With RPBE, we obtain for Ge on Si's site next to a vacancy of Si in fluorite-type CoSi2 [Fm-3m] (in the lowest form on its migration path) (remark: a rival form or path lies close; not checked against measurements) a lowest principal value of the force dipole tensor (positive when it dilates the crystal) of -2.0 eV, a P_2, elastic dipole tensor eigenvalue with P_1 ≤ P_2 ≤ P_3 (positive for expansion) of -1.8 eV and an elastic dipole tensor, max. principal value (> 0 for expansion) of 0.4 eV.
With DD-r²SCAN, we obtain for nickel at an interstitial site (Ni_{i}) in zinc blende Si0.5Ge0.5 [No. 216] (ordered phase of the alloy, minimum-energy defect configuration at each q) (remark: not checked against measurements) a lowest eigenvalue of the elastic dipole tensor in charge state 0 (positive for lattice expansion) of 2.1 eV, a second-largest principal component of the elastic dipole tensor for charge state 0 (positive if the defect expands the lattice) of 2.1 eV and an elastic dipole tensor, max. principal value (q = 0, > 0 for expansion) of 4.8 eV.
Calculations on the chlorine-arsenic pair (Cl_{i}–As_{Si}) in diamond cubic Si [No. 227] (ground-state configuration in each charge state) with HSE06 hybrid DFT (remark: the pair may not be bound) yield an algebraically smallest eigenvalue of P_ij, the elastic dipole tensor, in the +2 charge state with E_F at the valence-band edge (positive if the crystal expands) of 6.5 eV, a middle of the three eigenvalues of the elastic dipole P, charge state q = +2, Fermi level pinned at the VBM, P > 0 for expansion of 8.1 eV and a P_max(q = +2, E_F = E_VBM), largest eigenvalue of the elastic dipole tensor (positive = expansion) of 27.9 eV.
With r2SCAN meta-GGA, we obtain for titanium-site rhenium (ReTi) in C54 TiSi2 (remark: not checked against measurements) a lowest principal value of the force dipole tensor (positive when it dilates the crystal) of -5.9 eV, a P_2, elastic dipole tensor eigenvalue with P_1 ≤ P_2 ≤ P_3 (positive for expansion) of -5.7 eV and an elastic dipole tensor, max. principal value (> 0 for expansion) of -4.5 eV.
With r2SCAN meta-GGA, we obtain for zirconium-site niobium (NbZr) in monoclinic ZrO2 [No. 14] (ground-state configuration in each charge state) (remark: not checked against measurements) an algebraically smallest eigenvalue of P_ij, the elastic dipole tensor, in the +1 charge state with E_F at the valence-band edge (positive if the crystal expands) of -8.4 eV, a middle of the three eigenvalues of the elastic dipole P, charge state q = +1, Fermi level pinned at the VBM, P > 0 for expansion of -4.8 eV and a P_max(q = +1, E_F = E_VBM), largest eigenvalue of the elastic dipole tensor (positive = expansion) of -2.7 eV.
Calculations on nitrogen at an interstitial site (N_{i}) in monoclinic Ga2O3 (ground-state configuration in each charge state) with HSE06 hybrid DFT (remark: the supercell may bias an open shell's anisotropy; not checked against measurements) yield an algebraically smallest eigenvalue of P_ij, the elastic dipole tensor, in the +1 charge state with E_F at the valence-band edge (positive if the crystal expands) of 8.8 eV, a middle of the three eigenvalues of the elastic dipole P, charge state q = +1, Fermi level pinned at the VBM, P > 0 for expansion of 10.6 eV and a P_max(q = +1, E_F = E_VBM), largest eigenvalue of the elastic dipole tensor (positive = expansion) of 20.9 eV.
Calculations on the hydrogen-carbon pair (H_{i}–C_{O}) in alpha-Al2O3 [No. 167] (ground-state configuration in each charge state) with DD-r²SCAN (remark: the supercell may bias an open shell's anisotropy; not checked against measurements) yield a lowest eigenvalue of the elastic dipole tensor in charge state 0 (positive for lattice expansion) of 5.6 eV, a second-largest principal component of the elastic dipole tensor for charge state 0 (positive if the defect expands the lattice) of 7.0 eV and an elastic dipole tensor, max. principal value (q = 0, > 0 for expansion) of 20.4 eV.
With r2SCAN meta-GGA, we obtain for the zinc-hafnium pair (ZnGa–HfIn) in InGaZnO4 [No. 10] (ordered cation distribution, stable (not metastable) configuration for each charge state) (remark: not checked against measurements) a lowest eigenvalue of the elastic dipole tensor in charge state 0 (positive for lattice expansion) of 0.6 eV, a second-largest principal component of the elastic dipole tensor for charge state 0 (positive if the defect expands the lattice) of 1.3 eV and an elastic dipole tensor, max. principal value (q = 0, > 0 for expansion) of 2.1 eV.